First-principles data

Mo<sub>2</sub>SSe<sub>2</sub>Te (P3m1), (0001) in-plane biaxial strain of +1.6% by DFT-LDA -> volume 20.3 Å³ per atom
Cu<sub>2</sub>GeO<sub>2</sub> (C2/c) by SCAN (remark: doubtful: it includes the strain energy of another functional's geometry) -> formation energy -0.78 eV per atom
HfMo<sub>2</sub>Si<sub>6</sub> (C222) by DFT (PBEsol) -> formation energy -0.55 eV per atom
Zr<sub>4</sub>CAs<sub>4</sub> (I4/mmm) by DFT (PBE) (remark: doubtful: it includes the strain energy of another functional's geometry) -> formation energy -0.41 eV per atom
Ba<sub>2</sub>BiPbS<sub>6</sub> (C2/m) by SevenNet-l3i5 (machine-learned potential) -> volume 28.0 Å³ per atom
InSb<sub>3</sub>Se<sub>2</sub>Te<sub>4</sub> (R3m) by DFT-LDA -> volume 28.8 Å³ per atom
GaScB<sub>2</sub>N<sub>4</sub> (Cm) by DFT (PBEsol) -> volume 9.0 Å³ per atom
HgBiO<sub>2</sub> (P4mm), external pressure of 2 GPa by DFT (PBE) -> change in volume -8.201 %
HfNbAlC (P-3m1), +3% uniaxial strain along [0001], other dimensions held by TPSS -> density of states within about 0.2 eV of the Fermi level 0.336 states/eV per atom
KLaNb<sub>2</sub>O<sub>6</sub> (P4/mmm), under +5.4% shear between [001] and [100] by DFT (PBE) -> density of states within about 0.2 eV of the Fermi level 0.297 states/eV per atom, energy relative to the unstrained cell 7.563 meV/atom, shear stress 3.429 GPa
CuIn (Imma) by vdW-DF-C09 -> density of states within about 0.2 eV of the Fermi level 0.290 states/eV per atom, mean Fermi velocity 10.83 10⁵ m/s
PbSnSbBi (R3m), on the lattice of PbSnAsBi by DFT (PBE) -> computed band gap 0.00 eV
Ba2BiTaO6 (P4/mmm) by DFT (PBE) -> lattice constant a 4.323 Å, lattice constant c 8.718 Å, density 7.752 g/cm³, mean distance to the nearest neighbour 2.272 Å
GaCdInO<sub>4</sub> (R3m) by DFT-LDA -> mean electron effective mass 0.16 electron masses
Mn2SbP2 (P63/mmc) by rev-vdW-DF2 -> lattice constant a 3.191 Å, lattice constant c 17.66 Å, density 6.261 g/cm³, mean distance to the nearest neighbour 2.371 Å
Pt<sub>6</sub>AgIn (P4/mmm), (110) in-plane biaxial strain of +1% by r2SCAN meta-GGA -> volume 16.1 Å³ per atom
Ti<sub>2</sub>NbN<sub>3</sub> (Cmcm) by DFT-LDA (remark: doubtful: it includes the strain energy of another functional's geometry) -> energy relative to the I4/mmm order -7.451 meV/atom
VHfNbO<sub>6</sub> (Cm) by DFT (PBE) -> formation energy -2.79 eV per atom
Sn<sub>3</sub>SiGe<sub>2</sub> (Imm2), (001) in-plane biaxial strain of +1% by r2SCAN meta-GGA -> volume 28.6 Å³ per atom
SnSSe (C2/m), under uniaxial strain of -1% in the [010] direction by PET-OMAD-S+D3(BJ) (machine-learned potential) -> energy relative to the unstrained cell 0.665 meV/atom, uniaxial stress, positive in tension -0.952 GPa
HfW2TiO8 (Pm) by PET-OMat-S (machine-learned potential) (remark: doubtful: it relaxed to a cell whose proportions differ from the given one's by over 8%) -> volume 12.0 Å³ per atom
Ta<sub>2</sub>Mo<sub>2</sub>S<sub>7</sub>Se (P3m1) by PBE+D3(BJ) -> formation energy -1.03 eV per atom
Sn3GeSe8 (P2/m) by PBE+D3 -> volume 26.0 Å³ per atom
Mg<sub>2</sub>ZrTiS<sub>6</sub> (R3), under uniaxial strain of -3% in the [11-20] direction by DFT (PBE) -> energy relative to the unstrained cell 5.129 meV/atom, uniaxial stress, positive in tension -2.659 GPa
Ca<sub>6</sub>MnN<sub>5</sub> (P6<sub>3</sub>/mcm), NSP calculation by PBE+U (remark: doubtful: it includes the strain energy of another functional's geometry) -> energy relative to the ferromagnetic start 1634 meV per Mn atom
MoSeTe, two-dimensional crystal by PET-OMat-S (machine-learned potential) -> lowest optical phonon at the zone centre (negative if imaginary) 132.9 cm⁻¹
InGa<sub>2</sub>As<sub>3</sub> (Imm2), under uniaxial strain of +1.5% in the [001] direction by SevenNet-0 (machine-learned potential) (remark: without LO-TO splitting) -> highest zone-center phonon frequency 215 cm⁻¹
W3AlMo2N6 (Cm) by DFT (PBE) -> lattice constant a 12.31 Å, lattice constant b 2.853 Å, lattice constant c 7.499 Å, density 11.81 g/cm³, mean distance to the nearest neighbour 2.100 Å, β of the conventional cell 114.2 °
trigonal trimagnesium diarsenide by DFT (PBEsol) -> lowest optical phonon at the zone centre (negative if imaginary) 109.6 cm⁻¹
TiCrN<sub>2</sub> (P3m1) by PET-OMat-S (machine-learned potential) (remark: without LO-TO splitting) -> highest zone-center phonon frequency 564 cm⁻¹
C2Si3 (Imm2) by DFT (PBEsol) -> density of states within about 0.2 eV of the Fermi level 0.311 states/eV per atom
CoNiIn<sub>2</sub> (P4/mmm) by DFT-LDA -> density of states within about 0.2 eV of the Fermi level 0.623 states/eV per atom, mean Fermi velocity 4.159 10⁵ m/s, spin polarisation near the Fermi level -5.37 %, largest spin moment on one atom 0.466 μB